Calculated properties

a pseudomorphic Rh film on Nb(100) (film thickness of 3 monolayers) was studied in r2SCAN+rVV10, where its work function equals 4.20 eV, its shortest distance from the first layer to substrate Nb equals 2.67 Å, its Bader charge per atom of the first layer equals -0.71 e, its magnitude of the top layer's Hirshfeld spin moment per atom equals 0.00 μB and its top layer's d-band centre relative to the Fermi level equals -1.60 eV. A C atom (in C2H6O2Si; bonded to 3 H and O; one of 2 alike) of the adsorbed product of the step O-Si(nPr)(OMe)2* + H → O-Si(OMe)2* + C3H8 (earlier: Si(nPr)(OMe)3 binds at O-H and loses OMe as MeOH) on (101) face of alpha-cristobalite SiO2 carrying 4.9 hydroxyls per square nanometre as single silanols (θ = 0.61 nm⁻²) was studied in r2SCAN ΔSCF on r2SCAN+rVV10 geometries (remark: not checked against measurements; the product may have lower forms), where its core-level C 1s binding-energy shift (relative to C bonded to 3 H and O in gaseous Si(nPr)(OMe)3) equals 0.12 eV, its initial-state part of the C 1s shift (relative to C bonded to 3 H and O in gaseous Si(nPr)(OMe)3) equals 0.75 eV and its final-state (screening) part of the C 1s shift (relative to C bonded to 3 H and O in gaseous Si(nPr)(OMe)3) equals -0.63 eV. Within PBEsol, polar Pca2₁ ZrO2 containing Sc on 6.25% of cation sites together with compensating O-site vacancies on 1.56% of O sites (film orientation (111), biaxial strain +2%, one Zr30Sc2O63 SQS, switching path: uniform, polar ↔ spacer layer swap) (remark: the same calculation in r2SCAN+rVV10 missed its lab check; real films switch at far lower fields) is found to have an intrinsic coercive field from the path's steepest slope (forward) of 5.2 MV/cm and an intrinsic coercive field from the path's steepest slope (backward) of 4.4 MV/cm. Within harmonic transition-state theory on r2SCAN+rVV10//rev-vdW-DF2, the reaction Ni(tmeda)(CH3)Cl* → Ni(tmeda)Cl* + CH3* on Al/Ni-terminated NiAl(110) (tmeda: tetramethylethylenediamine) (remark: the same calculation in rev-vdW-DF2 missed its lab check on barriers; the saddle has no imaginary mode on a rigid slab) is found to have a log10 of the backward rate constant in s⁻¹ (300 °C, per site at unit coverages) of 5.7. Within DD-PBE0, a molecule of N2 occupying an interstice of the amorphous InGaZnO4 network (at a site beside a void where it rests at charge 0 as an N2 molecule, with N bonded to Zn at 2.20 Å, and N bonded to In at 2.60 Å, Fermi level at the conduction band minimum, against N2 gas) (remark: a learned potential made the glass; not checked against measurements; without dispersion; one site in one model) is found to have a formation energy (charge 0) of 1.80 eV. Within r²SCAN, a zinc-for-aluminum substitution in B2 RuAl (remark: not checked against measurements) is found to have a relaxation volume of 0.1 Å³, a slope of the formation energy with tensile biaxial strain in the (001) plane of -1 meV/% and a slope of the formation energy with tensile strain under uniaxial stress along [100] of 0 meV/%. tetragonal (P42/nmc) HfO2 doped with 12.5 at.% Sn (cation basis) (unstressed, disorder represented by a single Hf28Sn4O64 quasirandom cell) was studied in r2SCAN+rVV10 (remark: not checked against measurements; the tetragonal cell is distorted, and is tetragonal only on average), where its mean optical permittivity equals 4.68. Within r2SCAN molecular dynamics, one impact of a neutral 14 eV Ar atom on graphite (0001) (60° off-normal incidence, aimed along a line 1.62 Å from one top-layer C atom and 0.99 Å from another, substrate temperature 0 K, depths relative to the highest substrate atom, negative above it) (remark: one trajectory, not a mean) is found to have a kinetic energy of the slab (at 1.3 fs) of 0.00 eV, a kinetic energy of the slab (at 9.2 fs) of 0.00 eV, a kinetic energy of the slab (at 17.1 fs) of 0.01 eV, a kinetic energy of the slab (at 25.1 fs) of 0.03 eV, a kinetic energy of the slab (at 33.3 fs) of 0.20 eV and a kinetic energy of the slab (at 42 fs) of 0.81 eV. a lone O ad-atom directly on TiN(100), with no layer in between was studied in rev-vdW-DF2 (remark: not checked against measurements), where its adsorption energy from the free atom (negative if bound) equals -6.105 eV. Within PBEsol + Boltzmann transport with a constant mean free path, orthorhombic Ba (Cmcm) (relaxed using the r2SCAN functional, a the shortest axis and b the longest) (remark: not checked against measurements; the structure isn't fully relaxed; the lattice has imaginary phonons at 295 K in one or more functionals) is found to have a transverse orbital magnetoresistance Δρ/ρ (averaged over three axes, with field times mean free path at 100 T nm) of 2.3 %, a transverse orbital magnetoresistance Δρ/ρ (averaged over three axes, with field times mean free path at 1000 T nm) of 74 %, a longitudinal orbital magnetoresistance Δρ/ρ (averaged over three axes, with field times mean free path at 100 T nm) of 0.60 % and a longitudinal orbital magnetoresistance Δρ/ρ (averaged over three axes, with field times mean free path at 1000 T nm) of 13 %. Within r2SCAN-D4//ωB97X-D3(BJ), the product complex of the gas-phase ligand exchange RhCl(CO)2 + SiH2Cl2 → RhH(CO)2 + SiHCl3 (singlet) (remark: not checked against measurements) is found to have an enthalpy at 298 K relative to the separated reactants of -105.7 kJ/mol. Sb on Si's site next to interstitial N in diamond cubic Si (Fd-3m) (net spin 0 μB at charge +2 and 1 μB at charge +1) was studied in DD-r2SCAN (remark: other motions may carry the capture; such barriers missed their lab check, and real ones can be far lower), where its Marcus capture barrier (electron capture at charge +2) equals 1.56 eV. Within rev-vdW-DF2//r2SCAN+rVV10, the reaction O-H* + Ru(tmm)(CO)3 → O-Ru(CO)3(tmm·H)* (Ru(tmm)(CO)3 = tricarbonyl(trimethylenemethane)ruthenium) at a full inhibitor layer of pyridine (bound by pyridine + H* → C5H6N*; 1.4 per nm²), less one molecule per cell, on amorphous TiO2 with 4.1 OH per 100 Å² of surface (simulation cell cross-section 1.46 nm²) (remark: not checked against measurements; one patch of a glass that a learned potential made) is found to have a transition-state energy (relative to the separated reactants) of 0.33 eV, an activation barrier (from the adsorbed state) of 0.89 eV, a shift of the transition-state energy by the inhibitor (inhibited less uninhibited surface, each at its best site) of -0.02 eV and a reaction energy (from the separated reactants to the adsorbed products) of -0.78 eV. the reaction H2O* + I* → HI* + OH* on Al-terminated γ-TiAl(110) was studied in RPBE//rev-vdW-DF2 (remark: not checked against measurements), where its reaction energy (each species adsorbed separately) equals 0.57 eV. Within ωB97M-V//ωB97X-D3(BJ), the gas-phase reaction MoOCl4 + cyclo[OSiH2OSiH2] → MoO(OSiH2OSiH2Cl)Cl3 (second reactant: a molecular model of a siloxane ring of two Si; surface modeled: silica) (remark: not checked against measurements; the new group bends back onto the metal, which a surface may not allow) is found to have a reaction enthalpy at 298 K of -156.0 kJ/mol, a Gibbs energy of reaction at 100 °C and 1 bar of -99.2 kJ/mol, a Gibbs energy of reaction at 200 °C and 1 bar of -83.0 kJ/mol, a Gibbs energy of reaction at 300 °C and 1 bar of -66.9 kJ/mol and a Gibbs energy of reaction at 400 °C and 1 bar of -50.8 kJ/mol. the reaction NH3* + Cl* → NH2* + HCl* on Si-terminated TaSi2(10-12) was studied in rev-vdW-DF2, where its N-H distance in the transition state (breaking bond) equals 1.76 Å, its H-Cl distance in the transition state (forming bond) equals 1.36 Å, its magnitude of the transition state's imaginary frequency (rigid slab) equals 124 cm-1, its net Bader charge on the adsorbate in the transition state equals -0.76 e and its zero-point correction to the forward barrier equals -0.17 eV. Within PBEsol, 1 ML pseudomorphic W/Mo(110) (remark: the added element's arrangement is assumed) is found to have a work function of 4.97 eV. Within HSE06-D3(BJ)//r2SCAN+rVV10, the etch step CHF3(g) → CHF (on 1 N) + 2 F (each on 1 Si), with the surface's Si-N parted (CHF3 breaking its C-F bond) on clean β-Si3N4(0001) surface (supercell cross-section 1.50 nm²) (remark: the surface is metastable, as it has a lower form) is found to have a computed gap of the thin slab with its surface states (before the step) of 3.77 eV, a highest occupied level of the slab (before the step, relative to vacuum) of -6.76 eV, a lowest unoccupied level of the slab (before the step, relative to vacuum) of -2.99 eV, a computed gap of the thin slab with its surface states (at the transition state) of 1.32 eV and a computed gap of the thin slab with its surface states (with the products adsorbed) of 2.72 eV. Mo in place of one Si atom in the top plane of the Si-terminated MnP-type RhSi(011) surface (axes chosen so that b < a < c) was studied in rev-vdW-DF2 (remark: this method missed its lab check on pure metals; magnetic, but relaxed without spin), where its substitution energy (Mo taken from solid Mo, Si returned to solid Si) equals 3.29 eV. Within HSE06, a beryllium-for-silicon substitution in 4H-SiC (P6_3mc) (lowest-energy configuration for each charge state) (remark: not checked against measurements) is found to have a transition level above the valence band top at a hydrostatic volume change of -1.5% (-1/-2) of 1.170 eV, a transition level above the valence band top at a hydrostatic volume change of +1.5% (-1/-2) of 1.190 eV, a transition level above the valence band top at -2% biaxial strain in the (001) plane (-1/-2) of 1.120 eV, a transition level above the valence band top at +2% biaxial strain in the (001) plane (-1/-2) of 1.112 eV, a transition level above the valence band top at -1% strain under uniaxial stress along [100] in the most favourable orientation (-1/-2) of 1.125 eV and a transition level above the valence band top at +1% strain under uniaxial stress along [100] in the most favourable orientation (-1/-2) of 1.156 eV. C in hcp Ru at the symmetric tilt grain boundary with boundary plane (11-22) and rotation axis [1-100] (area per solute atom of 0.95 nm²) was studied in PBEsol (remark: only its sign in r2SCAN was checked against measurements), where its Rice-Wang change in the work of separation per solute atom (negative if embrittling) (solute at its most stable site on either fracture surface) equals -0.77 eV. Within rev-vdW-DF2, the reaction 1/2 [RhCl(PF3)2]2(g) + 1/6 B2H6(g) → Rh(s) + 1/3 BCl3(g) + 2 PF3(g) + 1/2 H2(g) (remark: this method missed its lab check, putting depositions too far uphill) is found to have an electronic reaction energy of 0.59 eV, a reaction free energy with each gas at 1 bar (200 °C) of -1.20 eV, a reaction free energy with each gas at 1 bar (300 °C) of -1.52 eV and a reaction free energy with each gas at 1 bar (400 °C) of -1.85 eV. Within r2SCAN+rVV10, the reaction Si-N + H2O → Si-OH + H-N of one molecule with one Si-N bond in amorphous SiOCN containing 11 atomic percent hydrogen (modeled as Si40O40N18C10H14) (single representative site, d(Si–N) = 1.76 Å, attacked Si coordination: 2 O + 2 N, leaving N coordination: 3 Si, ∠Si–N–Si = 119° and 124° to the breaking bond) (remark: the glass is a bond-switching model; includes a lasting rearrangement of the glass) is found to have a zero-point correction to the energy of the molecule beside the bond before it reacts (relative to the free gas and the empty glass) of 0.06 eV, a zero-point correction to the transition-state energy (relative to the free gas and the empty glass) of 0.00 eV and a zero-point correction to the reaction energy (from the free gas and the empty glass) of 0.14 eV. The γ-line for a rigid shift of 1/3[-12-10] on the (10-10) plane of hexagonal AlN (P6_3mc) (glide-plane interlayer distance 1.78 Å, biaxially compressed by 2% parallel to the slip plane) was studied in r²SCAN (remark: not checked against measurements), where its unstable stacking fault energy (relaxed only along the normal) equals 2466 mJ/m², its fraction of the slip at the energy's maximum (relaxed only along the normal) equals 0.5 and its greatest restoring stress (relaxed only along the normal) equals 25.82 GPa. Within scalar-relativistic r2SCAN, the La + Hf system (two neutral atoms in free space) (pair potential normalized to the Coulomb repulsion of the bare nuclei, lowest electronic state obtained) (remark: not checked against measurements; r2SCAN's free La atom has a configuration that isn't the lowest in CCSD(T); lacks spin-orbit coupling, which matters here) is found to have a screening function (1.1 Å apart) of 0.00355, a screening function (1.2 Å apart) of 0.00250, a screening function (1.3 Å apart) of 0.00177, a screening function (1.4 Å apart) of 0.00123, a screening function (1.5 Å apart) of 0.000853 and a screening function (1.6 Å apart) of 0.000574. The reaction [C6H6N]* + Mo(PhEt)2 → [C6H6N]Mo(PhEt)* + PhEt (Mo(PhEt)2 = bis(ethylbenzene)molybdenum) at a full inhibitor layer of aniline (bound by aniline + OH* → C6H6N* + H2O; 4.5 per nm²) on amorphous Al2O3 with 7.2 OH per nm² (1.11 nm² cell) was studied in optB88-vdW//r2SCAN+rVV10 (remark: not checked against measurements; from a constrained structure, not a true saddle; one patch of a glass that a learned potential made; the slab has a lower form), where its transition-state energy (relative to the separated reactants) equals 3.26 eV. the Ni + W system (two neutral atoms in free space) (most stable electronic state found, plus sign indicates excess positive charge on the W side) was studied in scalar-relativistic r2SCAN, where its dipole moment (0.35 Å apart) equals -2.08 D, its dipole moment (0.4 Å apart) equals 0.51 D, its dipole moment (0.45 Å apart) equals 0.47 D, its dipole moment (0.5 Å apart) equals 0.44 D, its dipole moment (0.6 Å apart) equals 4.88 D and its dipole moment (0.7 Å apart) equals 2.47 D. thermal atomic layer deposition of RhAl from Rh(CH2CHCH2)(CO)2, followed by AlI3 and then H2, on the mixed Al/Rh-terminated RhAl(110) surface (doses: 10 Pa for 2 s then 100 Pa for 10 s then 100 Pa for 10 s, with 5 s purges) was studied in a mean-field microkinetic model on rev-vdW-DF2 (worse than guessing on published processes) (remark: this model missed its lab check; the model has no sink for the precursor's carbon, so any that stays limits growth; by-products leave only because the model's crowding weakens their binding; self-limited growth), where its net Al growth per cycle (200 °C) equals 4.1 atoms/nm², its net Rh growth per cycle (200 °C) equals 4.1 atoms/nm², its net Al growth per cycle (300 °C) equals 6.5 atoms/nm², its net Rh growth per cycle (300 °C) equals 6.5 atoms/nm², its net Al growth per cycle (400 °C) equals 5.0 atoms/nm² and its net Rh growth per cycle (400 °C) equals 5.0 atoms/nm². the third transition state in the aqueous cleavage of the Si-Si bond of SiH2(OH)-SiH2OH (a cluster model of silicon) by OH⁻ (3 further explicit waters, etchant at 1 mol/L, associative path; at this point: H transfer) was studied in ωB97M-V/SMD//B3LYP-D4, where its intrinsic atomic orbital charge on the central Si equals 1.36 e and its intrinsic atomic orbital charge on the leaving Si equals 0.39 e. Within r2SCAN+rVV10, O3 precursor or reactant on an unpassivated cubic TaN (100) surface, distorted (0.65 intact molecules per nm²) (remark: this method missed its lab check; the thin slab distorts; the surface is metastable, as it has a lower form; at best metastable, as a reacted form is lower in r2SCAN+rVV10) is found to have an adsorption energy (negative if bound) of -6.08 eV. the N-for-O substitution in amorphous Ga-Zn oxide with 1 Ga to every 5 Zn (mean of the values at the individual sites) was studied in DD-PBE0 (remark: a learned potential made the glass; not checked against measurements, and a related check on crystals missed; a single hole may be bound too weakly), where its effective correlation energy U equals 0.37 eV. the bond-breaking step that turns adsorbed AlHI into adsorbed AlH plus iodine adatom on Al/Co-terminated CoAl(110) was studied in harmonic transition-state theory on r2SCAN+rVV10//rev-vdW-DF2 (remark: the same calculation in rev-vdW-DF2 missed its lab check on barriers; the slab's lower magnetic state isn't used), where its log10 of the forward rate constant in s⁻¹ (200 °C) equals 5.8, its log10 of the forward rate constant in s⁻¹ (300 °C) equals 6.9, its log10 of the forward rate constant in s⁻¹ (400 °C) equals 7.7 and its log10 of the backward rate constant in s⁻¹ (300 °C, per site at unit coverages) equals 6.4.